Computed values

Task: estimate the r2SCAN+rVV10 result for tetragonal samarium oxyiodide (SmOI) (P4/nmm).
Answer: m_n* parallel to the (001) plane 1.5 mₑ and electron effective mass along the c axis 1.1 mₑ

Q: What does HSE06 give for orthorhombic RuI2Cl2 (Cmmm)?
A: The largest sphere-integrated Ru moment magnitude is 0.54 μB.

Q: What does r²SCAN give for tetragonal SrPt2Si2 (P4/nmm)?
A: The imaginary part of the interband dielectric function at 0.5 eV is 50, the imaginary part of the interband dielectric function at 0.75 eV is 50, the imaginary part of the interband dielectric function at 1 eV is 41, the imaginary part of the interband dielectric function at 1.25 eV is 29, the imaginary part of the interband dielectric function at 1.5 eV is 21 and the imaginary part of the interband dielectric function at 2 eV is 12.

Q: What does HSE06 give for Ag2CoGaF7 (Imma)?
A: The largest sphere-integrated Co moment magnitude is 2.64 μB.

Q: What does r²SCAN give for EuRuGe (P4/nmm)?
A: The average Bader volume of Eu is 22.5 Å^3, the average Bader volume of Ru is 18.9 Å^3 and the average Bader volume of Ge is 23.0 Å^3.

Q: What does r2SCAN shifted to the HSE06 gap + SOC give for Y2Te3 (P-1)?
A: The theoretical excess of the optical onset over the energy gap is 0.83 eV, the threshold energy for direct absorption of 10 per micrometer is 2.28 eV, the direct absorption coefficient at 589 nm is 5.8 per μm and the ideal solar cell efficiency for a 0.5 μm thick absorber with direct absorption only is 12.5 %.

Task: estimate the r²SCAN result for Y2CuAuGe2 (P3m1).
Answer: principal component of the electric field gradient at the copper site 2.64 ×10²¹ V/m², asymmetry parameter of the electric field gradient at Cu 0.00, magnitude of the Cu quadrupole coupling constant 14.1 MHz and highest pure quadrupole resonance frequency of copper 7.03 MHz

Q: What does r²SCAN give for tetragonal ordered Hf0.5Ti2.5In2 (P4/mmm)?
A: The average Bader volume of Hf is 20.6 Å^3, the average Bader volume of Ti is 14.9 Å^3 and the average Bader volume of In is 24.8 Å^3.